First-principles data

trigonal Ga₆Nb₁₂BC₅ in P3̄1m, #162 | PBEsol (remark: doubtful) | enthalpy of mixing ΔH_mix from the P63/mmc end members Nb₂GaC and Nb₂GaB: -7.390 meV/atom
trigonal Ga₂Nb₄BC in P3̄1m, #162 | BEEF-vdW (remark: doubtful) | enthalpy of mixing ΔH_mix from the P63/mmc end members Nb₂GaC and Nb₂GaB: -15.84 meV/atom